[DFT-PBEsol] rhombohedral lutetium aluminum oxide LuAlO3 (No. 161): average volume per atom = 10.1 A^3/atom
[RPBE] TaNbC2 (P-6m2): D(E) averaged from about 0.2 eV below to about 0.2 eV above EF = 0.812 states/eV per atom, Fermi-surface average of vF = 3.380 10⁵ m/s